Computed values

F6ScW in Fm-3m, #225 | PET-MAD-S 1.6 (machine-learned potential) | formation enthalpy: -3.05 eV atom⁻¹
MoPt3Si5 in P3m1, #156 | mBEEF | formation enthalpy: -0.34 eV atom⁻¹
VPdPt in Fddd | DFT (LDA) (remark: doubtful: it includes the strain energy of another functional's geometry) | relative energy E_rel (reference: Pmmm ordering): -9.043 meV atom⁻¹
strontium peroxide in I4/mmm, #139, +1% [100] uniaxial strain | r2SCANh | calculated band gap Eg: 4.25 eV
ordered BeZnTe0.5S1.5 in Cm, #8 | hybrid DFT (HSE06) | mean atomic volume: 19.1 Å³ per atom
CuCdAlSe3 in Cm, on the lattice of CuCdAlS3 | hybrid DFT (HSE06) | calculated band gap Eg: 1.96 eV
Pb2Sn4Zn2SeS7 in P1 | DFT (r2SCAN) | directionally averaged hole effective mass (harmonic mean): 0.644 m₀
Ba2Cl6Sr in P-62m, #189 | SevenNet-l3i5 (machine-learned potential) | incompressibility: 34 GPa